Computed values

1. Pt3Zn, film, in (111) orientation,, about 9 Å thick, with Li for the outermost Zn: DFT (r2SCAN) density of states within about 0.2 eV of the Fermi level 0.922 states/eV per atom
2. TiTaGe2Si2 (F222, no. 22), (110) surface plane, 6.3 Å film: DFT-PBEsol density of states within about 0.2 eV of the Fermi level 0.573 states/eV per atom